Simulation summary

Task: estimate the PBE result for cubic PbZrO3 in Pm-3m (under 5 GPa).
Answer: B_0 177 GPa
As measured, PbZrO3 (Pbam) at ambient pressure has a bulk modulus of 102 GPa.

Task: estimate the SevenNet-l3i5 (machine-learned potential) result for tetragonal PbCaSn2O6 in P4/mmm.
Answer: B_0 145 GPa

Task: estimate the SevenNet-0 (machine-learned potential) result for FePtCoNi in Pmmm.
Answer: B_0 110 GPa

Q: What does PET-MAD-S 1.6 (machine-learned potential) give for trigonal Mo3IrCuAl3 in P3m1?
A: The B_0 is 164 GPa.

Q: What does MACE-MPA-0 (machine-learned potential) give for HfO2 in Pca21?
A: The B_0 is 208 GPa.
When HfO2 (PbCl2 type, Pnma) is measured, the bulk modulus is 340 GPa.

Q: What does PET-OMat-S (machine-learned potential) give for ScSr2VO6 in P4/mmm?
A: The B_0 is 141 GPa.

Task: estimate the rVV10 result for trigonal InGa3Se4 in P3m1.
Answer: B_0 30 GPa

Q: What does EAM (force field) give for trigonal Co3Ag2Cu in P3m1?
A: The B_0 is 140 GPa.

Task: estimate the vdW-DF-cx result for tetragonal Sc2InAlN4 in P4/mmm.
Answer: B_0 192 GPa

Task: estimate the r2SCAN+rVV10 result for trigonal Ga2AlAs2Sb in P3m1.
Answer: B_0 67 GPa

Task: estimate the rVV10 result for trigonal ScGe2SbTe5 in P3m1.
Answer: B_0 41 GPa

Q: What does PET-OMAD-S (machine-learned potential) give for trigonal HfTiVN3 in P3m1?
A: The B_0 is 261 GPa.

Q: What does MEAM (force field) give for Fe7Co in P-6m2?
A: The B_0 is 181 GPa.

Q: What does PBEsol give for L10 NiFe in P4/mmm?
A: The B_0 is 206 GPa.

Task: estimate the MACE-MPA-0 (machine-learned potential) result for FePdNi in Imm2.
Answer: B_0 172 GPa

Q: What does PBEsol give for cubic Rb2SeBr6 in Fm-3m (same cell size and shape as K2SeBr6)?
A: The B_0 is 17 GPa.

Q: What does PET-MAD-S 1.6 (machine-learned potential) give for monoclinic Sc4InN5 in C2/m?
A: The B_0 is 189 GPa.

Task: estimate the LDA result for IrO2 in Pa-3.
Answer: B_0 352 GPa

Task: estimate the r²SCAN result for ilmenite-type MgSnO3 in R-3.
Answer: B_0 160 GPa

Q: What does PET-MAD-S 1.6+D3(BJ) (machine-learned potential) give for rhombohedral In4AlAs5 in R3m?
A: The B_0 is 61 GPa.

Task: estimate the MACE-MPA-0 (machine-learned potential) result for orthorhombic Li3RuC4 in Immm (remark: doubtful: it relaxed to a cell whose proportions differ from the given one's by over 8%).
Answer: B_0 67 GPa

Q: What does PBEsol give for orthorhombic In5NP3As in Imm2?
A: The B_0 is 73 GPa.

Q: What does SevenNet-l3i5 (machine-learned potential) give for rock-salt GaP?
A: The B_0 is 82 GPa.
Experiment gives GaP (F-43m) a bulk modulus of 91.43 GPa.

Q: What does PET-OMAD-S (machine-learned potential) give for tetragonal Ba2Sb in I4/mmm?
A: The B_0 is 25 GPa.